Crystal	Symmetry	Method	Remark	Result
Pmc21 AlGaN2(100) [wurtzite (11-20)] on Fdd2 Ag2O3(010)	-	r²SCAN+rVV10 with HSE06 band edges	-	valence band offset E$_{v}$(AlGaN$_{2}$) − E$_{v}$(Ag$_{2}$O$_{3}$) -0.595 eV; conduction band offset E$_{c}$(AlGaN$_{2}$) − E$_{c}$(Ag$_{2}$O$_{3}$) 2.09 eV
P4/mmm BaNb4O6(001) on F-43m CdSe(110)	-	r²SCAN+rVV10 with HSE06 band edges	this method failed a lab check: a barrier's change between two metals on one substrate	E$_{c}$ − E$_{F}$ at the interface -0.550 eV; E$_{F}$ − E$_{v}$ at the interface 1.94 eV
DyAlCO	P6$_{3}$mc, hexagonal	DFT-r2SCAN	-	misfit strain for the best symmetry-preserving match to GaN(0001) 6.9 %; minimum matching area on GaN(0001) within 2% lattice mismatch 167 Å²; epitaxial strain on GaN(0001) (best simple symmetry-preserving lattice match) 7.43 %; ε$_{misfit}$ on GaN(0001) (best simple lattice match) 7.4 %
film of KMgF$_{3}$(100) on InAs(100)	-	r²SCAN+rVV10	-	work of separation 0.378 J/m2; minimum distance across the interface d$_{min}$ 2.51 Å; interface dipole barrier -0.945 eV